Formula	Case	Method	Remark	Result
slab model of the orthorhombic Pca21 HfO2 (110) surface (free-standing, 8 cation layers)	c as the polar axis, 3 O removed from each side per 36 Å² cell, 2 F added for every O removed	one-shot HSE06 on r2SCAN+rVV10 orbitals and geometries	not checked against measurements; it may have no barrier to the lower form; only metastable; the k-mesh can miss a band edge	mean ionization potential (IP) of the top and bottom surfaces 10.73 eV; mean electron affinity of the two faces 4.44 eV; calculated VBM–CBM gap (counting any surface states) 6.3 eV
slab model of the orthorhombic Pca21 ZrO2 (010) surface (free-standing, 8 cation layers)	polar c axis, coverage of 2 H2O per 27 Å² on each face	r2SCAN+rVV10	the same calculation in HSE06 missed its lab check; sensitive to the arrangement of H; the k-mesh can miss a band edge	ionisation energy from the bulk band edge (mean of both faces) 7.19 eV
slab model of the tetragonal Hf0.5Zr0.5O2 (100) surface (P42/nmc, free-standing, 8 cation layers)	(hkl) in the 3.6 × 3.6 × 5.2 Å cell setting, Hf/Zr ordered in alternate planes, in-plane ε_xx = ε_yy = +1.5%, no adsorbates	HSE06 on r2SCAN+rVV10 geometries	not checked against measurements; the film left that phase as it relaxed, and what it became depends on the search; the k-mesh can miss a band edge	mean ionization potential (IP) of the top and bottom surfaces 6.77 eV; mean electron affinity of the two faces 1.55 eV; calculated VBM–CBM gap (counting any surface states) 5.2 eV